formula & theory & remark & result & experiment \\
\hline
Ac (100) on top of AgIn$_{5}$Se$_{8}$ (001) & r²SCAN+rVV10 with HSE06 band edges & this method failed a lab check: a barrier's change between two metals on one substrate & electron barrier 0.520 eV; hole barrier 0.661 eV & - \\
GaN with an a-Zr$_{0.6}$Al$_{0.4}$O$_{1.8}$ overlayer & r²SCAN with hybrid band edges & a learned potential made the glass; this method failed a lab check: barrier for electrons & electron barrier 1.67 eV & - \\
Fm-3m Pd(111) on F-43m CuI(110) & r²SCAN+rVV10 with HSE06 band edges & this method failed a lab check: a barrier's change between two metals on one substrate & electron barrier 1.86 eV; hole barrier 0.694 eV & - \\
W (111)–1L-ZrSe$_{2}$ interface & r²SCAN+rVV10 with HSE06 band edges & the sheet didn't stay whole; this method failed a lab check: a barrier's change between two contacts, against spectra & electron barrier 0.354 eV; hole barrier 0.689 eV & - \\
RuAl (100) on top of GaBO$_{3}$ (10$\bar{1}$1) & r²SCAN+rVV10 with HSE06 band edges & this method failed a lab check: a barrier's change between two metals on one substrate & electron barrier 1.94 eV; hole barrier 4.37 eV & - \\
Y$_{4}$C$_{5}$ (110) on top of Ca$_{2}$V$_{2}$O$_{7}$ (101) & r²SCAN+rVV10 with HSE06 band edges & this method failed a lab check: a barrier's change between two metals on one substrate & electron barrier 0.638 eV; hole barrier 3.87 eV & - \\
In (101) on top of SmSF (001) & r²SCAN+rVV10 with HSE06 band edges & this method failed a lab check: a barrier's change between two metals on one substrate; 4f levels left out & electron barrier -0.211 eV; hole barrier 2.25 eV & - \\
Ag(001) on Ga2O3(100) (β-gallia structure) & r²SCAN+rVV10 with HSE06 band edges & - & electron barrier 0.524 eV & - \\
Au (111) on top of Ga$_{4}$GeO$_{8}$ (20$\bar{1}$) & r²SCAN+rVV10 with HSE06 band edges & this method failed a lab check: a barrier's change between two metals on one substrate & electron barrier -0.0543 eV; hole barrier 4.30 eV & - \\
Pm-3m TaIr3(100) on Cmcm Gd3NbO7(010) & r²SCAN+rVV10 with HSE06 band edges & this method failed a lab check: a barrier's change between two metals on one substrate; 4f levels left out & electron barrier 2.13 eV; hole barrier 2.13 eV & - \\
Im-3m Na(110) on I4/mmm Ba2ZrS4(001) & r²SCAN+rVV10 with HSE06 band edges & this method failed a lab check: a barrier's change between two metals on one substrate & electron barrier -0.856 eV; hole barrier 2.22 eV & - \\
Na (110)/ZrO$_{2}$ (001) (tetragonal zirconia type) stack & r²SCAN+rVV10 with HSE06 band edges & - & electron barrier 0.570 eV & - \\
Sc (10$\bar{1}$0)–1L-WS$_{2}$ interface & r²SCAN+rVV10 with HSE06 band edges & this method failed a lab check: a barrier's change between two contacts, against spectra & electron barrier 0.699 eV; hole barrier 1.37 eV & - \\
1T-TaS$_{2}$–1L-SnO interface & r²SCAN+rVV10 with HSE06 band edges & this method failed a lab check: a barrier's change between two contacts, against spectra & electron barrier 2.71 eV; hole barrier 1.28 eV & - \\
TaO$_{2}$ (100) on top of tetragonal HfO$_{2}$ (100), fit 2 & r²SCAN+rVV10 with HSE06 band edges & this method failed a lab check: a barrier's change between two metals on one substrate & electron barrier 1.93 eV; hole barrier 4.37 eV & - \\
Rh(111) on TiO2(001) (anatase structure) & r²SCAN+rVV10 with HSE06 band edges & - & electron barrier 0.607 eV & Rh on TiO2 (rutile): Schottky barrier for electrons 0.6 eV (n-type, in air) \\